DFT results

At the ωB97M-V//r²SCAN+rVV10 level, the reaction O-H* + MoCp2H2 → O-MoH(C5H5)2* + H2 (MoCp2H2 = bis(cyclopentadienyl)dihydridomolybdenum) at a full inhibitor layer of (dimethylamino)trimethylsilane (bound by SiMe3(NMe2) + H* → SiC3H9* + C2H7N; 2.8 per nm²), less one molecule per cell, on amorphous SiO2 with 4.1 OH per nm² (1.45 nm² cell) (remark: not checked against measurements; a spectator ligand has slipped on or left its metal; one patch of a glass that a learned potential made; the slab has a lower form) shows a transition-state energy (relative to the separated reactants) of 1.87 eV, an activation barrier (from the adsorbed state) of 2.66 eV and a shift of the transition-state energy by the inhibitor (inhibited less uninhibited surface, each at its best site) of 1.67 eV.

At the HSE06 ΔSCF on r²SCAN geometries level, a Ga atom (neighbours O at 1.83, 1.86, 1.86 and 1.88 Å; nearest metal Zn at 3.03 Å) in a-InGaZnO4 model prepared by cooling at 270 K/ps (defect-free, melt-quenched sample 2) (remark: not checked against measurements; a learned potential made the glass) shows a core-level Ga 2p binding-energy shift (relative to its element's mean in the defect-free film) of 0.20 eV.

At the HSE06-D3(BJ)//r²SCAN+rVV10 with a CCSD(T) cluster correction level, the etch step (*Ge)(*GeH)2GeH + HF(g) → (*Ge)(*GeH)2GeF + H2(g) (HF replacing H) on Ge(110) surface with each topmost Ge atom bonded to one H atom (simulation box with 1.36 nm² in-plane area) (remark: r2SCAN+rVV10 missed its lab check on barriers) shows an activation barrier (from the adsorbed state) of 1.81 eV, a transition-state energy (relative to the separated reactants) of 1.72 eV and a reverse barrier (from the adsorbed products) of 2.02 eV.

According to ωB97M-V//ωB97X-D3(BJ), the gas-phase reaction Ru(EtCp)(dmpd) + C6H5OH → Ru(OC6H5)(dmpd) + EtCpH (second reactant: a molecular model of a phenolic hydroxyl; surface modeled: an oxidised carbon mask, or a resist; EtCpH: 1-ethylcyclopentadiene, dmpd: 2,4-dimethylpentadienyl) (remark: not checked against measurements; the saddle lies below the separated products) has an activation enthalpy at 298 K (from separated reactants, singlet path) of 151.0 kJ/mol.

According to r²SCAN+rVV10, the reaction SiH3CH3(g) → SiH3* + CH3* (dissociative adsorption; the two halves go to the two atoms of one dimer) at whichever two nearby dimer atoms give the lowest path (bare Si and bare Si) on clean silicon (001) surface with a 2×1 reconstruction (slab model with a 2.36 nm² lateral cell) has a Si-Si distance at the transition state (a bond that the reaction forms) of 2.79 Å, a C-Si distance at the transition state (a bond that the reaction forms) of 2.11 Å, a Si-C distance at the transition state (a bond that the reaction breaks) of 2.12 Å and a lower bound on the transition state's imaginary frequency of 306 cm-1.

According to rev-vdW-DF2//r²SCAN+rVV10, the reaction F(g) → F(surface) on initially clean Ru(0001) after adsorption of 15.9 F atoms per nm² (periodic surface cell, 0.76 nm² in area) (remark: r2SCAN+rVV10 missed its lab check) has a mean reaction energy (from zero up to this coverage) of -3.84 eV.

At the PBEsol ΔSCF on r²SCAN+rVV10 geometries level, a Cl atom (in Cl3Si; bonded to Si; one of 2 alike) of reacted Si2Cl6 (split into Cl2Si (on Ir and O), Cl3OSi (with O from the slab, on Ir) and Cl (on Ir)) on Ir(111), with a quarter layer of O in fcc hollows (2×2) (coverage 0.98 per nm²) (remark: its lab check passed, but had no case like this; other products may be lower; a charge-transfer final state, so the main line may lie higher) shows a core-level Cl 2p3/2 binding energy (from the Fermi level, calibrated to one measured line) of 199.96 eV.

At the r²SCAN level, O replacing C (O_C) in β-SiC (lowest-energy structure taken separately for each charge) (remark: not checked against measurements) shows a relaxation volume (charge 0) of 0.7 Å³, a slope of the formation energy with tensile biaxial strain in the (001) plane (charge 0) of -12 meV/%, a slope of the formation energy with tensile strain under uniaxial stress along [110] (charge 0, minimum over orientations) of -44 meV/% and a slope of the formation energy with tensile strain under uniaxial stress along [110] (charge 0, maximum over orientations) of 31 meV/%.